| Crystal | System | Method | Remark | Result |
|---|---|---|---|---|
| unpassivated Ru(0001) surface | reaction ZnEt* → Zn* + Et* (further dissociation; following ZnEt2 → ZnEt* + Et*; the grafted Zn is bonded to three Ru of the surface), 1.01 nm² simulation cell | r2SCAN+rVV10 | not checked against measurements | ΔE<sub>rxn</sub> -0.11 eV; ΔE<sub>rxn</sub>, product at the best site found -0.26 eV |
| the reaction CH2CCHCCH2* + O* → CH2CCHCCH* + OH* on Mo(111) | - | RPBE//rev-vdW-DF2 | not checked against measurements | ΔE<sub>rxn</sub> (species adsorbed separately) 0.28 eV |